First-principles data

CdAt2 [P-3m1], sheet, 3 layers / TPSS / electron affinity: 4.0 eV
titanite-type CaGe2O5 [C2/c], indium-on-germanium substitution (4-fold site), 1 out of 8 / r2SCAN / net spin moment of the cell: 1 μB / largest spin moment on one atom: 0.253 μB
tetragonal Bi3CuHf2 [P-4m2], palladium-on-copper substitution, 1 out of 4 / r²SCAN+SOC / density of states within about 0.4 eV of the Fermi level: 0.507 states/eV per atom
trigonal ordered Hf0.6Zr0.4S1.8Se0.2 [P3m1], neutral sulfur vacancy (site 8 of 9), 45-atom supercell / r²SCAN+D3(BJ) (remark: doubtful) / net spin moment of the cell: 0.129 μB / largest spin moment on one atom: 0.015 μB
6H-perovskite Ba3CaO9Ru2, tellurium-on-ruthenium substitution, 1 out of 4 / r2SCAN (remark: not the ground state; doubtful) / substitution energy: -0.7 eV
rhombohedral Bi3In3S8 [R-3m], cadmium-on-indium substitution (6-fold site), 1 out of 6 / PBEsol / substitution energy: -0.3 eV
triclinic AuHgKS2 [P-1], neutral argon in an interstitial position, 30-atom supercell / HSE06 / calculated widest gap near the Fermi level: 2.641 eV / calculated gap between filled and empty levels: 2.641 eV
B8 AlAs / r2SCAN / density of states within about 0.4 eV of the Fermi level: 0.196 states/eV per atom
triclinic CdHg5S6 [P1], neutral mercury vacancy (site 3 of 3), 24-atom supercell / N12-SX / calculated widest gap near the Fermi level: 1.692 eV / calculated gap between filled and empty levels: 0.411 eV / net spin moment of the cell: 0.000 μB / largest spin moment on one atom: 0.002 μB
triclinic GeO8TiZr2 [P1], neutral germanium-on-zirconium antisite (site 1 of 2), 36-atom supercell / HSE06 / calculated widest gap near the Fermi level: 4.557 eV / calculated gap between filled and empty levels: 4.557 eV
monoclinic Ca2GeNi2 [C2/c] / MVS / density of states within about 0.2 eV of the Fermi level: 0.574 states/eV per atom
tetragonal RhRu2Ta [P4/mmm], neutral tantalum-on-ruthenium antisite, 32 atoms per supercell, pure elements as reference / r2SCAN / formation energy: -0.1 eV
In2GaP3 [Pmm2], neutral Ga vacancy, 24-atom cell, from the pure elements / WC (remark: doubtful: it includes the strain energy of another functional's geometry) / formation energy: 4.0 eV
(010)-oriented orthorhombic O4SiSr2 surface [Fddd], film thickness 12.7 Å / r²SCAN+D3(BJ)-ATM / ionization energy: 5.0 eV
monoclinic Ni3Pd2 [Pm] / r2SCAN / volume: 13 Å³/atom
tetragonal LaMgPd2Zn [I-4m2], neutral zinc-on-palladium antisite, 25-atom supercell / BEEF-vdW / density of states within about 0.4 eV of the Fermi level: 0.548 states/eV per atom
rhombohedral GeSb2Te4 [R3m] / LDA / calculated widest gap near the Fermi level: 0.259 eV / calculated gap between filled and empty levels: 0.259 eV
trigonal ordered Ga0.875Al0.125Se [P3m1], neutral selenium-on-gallium antisite (site 6 of 7), 48-atom supercell / rVV10 (remark: doubtful: the moment doesn't fit the electron count, so bands are partly filled on this k-mesh) / net spin moment of the cell: 0.808 μB / largest spin moment on one atom: 0.172 μB
TiGe3O8 [P2/m], neutral O interstitial, 48-atom cell, from the pure elements / SevenNet-0 (machine-learned potential) / formation energy: 2.1 eV
monoclinic AlPS4 [C2/m], sheet, 1-layer slab / r²SCAN+D3(BJ) / ionization energy: 6.5 eV
(10-10)-oriented trigonal In2OTi6 surface [P-3m1], film thickness 15.2 Å / LDA (remark: doubtful: it includes the strain energy of another functional's geometry) / surface energy: 1.9 J/m2
(110)-oriented CsCl-type FeSi surface, film thickness 17.4 Å / LDA / surface energy: 2.1 J/m2
triclinic ordered V2Al0.5Ga2.5 [P1] / r2SCAN / formation energy: -0.2 eV/atom
trigonal GePd3Pt3Si2 [P3], neutral palladium vacancy, 27 atoms per supercell, pure elements as reference / BEEF-vdW (remark: doubtful: it includes the strain energy of another functional's geometry) / formation energy: 1.0 eV
BaZn2Bi2 [I4/mmm] / PBEsol / density of states within about 0.4 eV of the Fermi level: 0.245 states/eV per atom
CsMnInCl6 [P312] / HSE06 / largest spin moment on one atom: 4.631 μB
monoclinic MoO4Tl2 [C2], lead-on-thallium substitution (6-fold site), 1 out of 8 / BEEF-vdW / net spin moment of the cell: 0.999 μB / largest spin moment on one atom: 0.176 μB
monoclinic Co4Ni [C2/m] / MS-PBEl (remark: doubtful: it includes the strain energy of another functional's geometry) / formation energy: 0.0 eV/atom
Ba4SbAs3 [P1] / PBEsol / density of states within about 0.4 eV of the Fermi level: 0.268 states/eV per atom / energy of mixing from BaSb and BaAs in the C2/m structure: 17.57 meV/atom
(311)-oriented fluorite-type H2Sm surface, film thickness 8.2 Å / PBEsol / distance between the film's outermost nuclei: 7.286 Å / shortest distance between two atoms: 2.234 Å
Co3Si, (100) film, ≈8-Å-thick layer / HSE06 (remark: doubtful) / work function: 4.4 eV
Au8Ag [I4/mmm], (110) surface, 6.1 Å film / r2SCAN / work function: 5.0 eV